Computed values

| Formula | Symmetry | Theory | Magnetic moment [μB per atom] |
|---|---|---|---|
| Fe₃O₂(PO₄)₂ | P2₁/c, No. 14 | r²SCAN+U | 0.00 |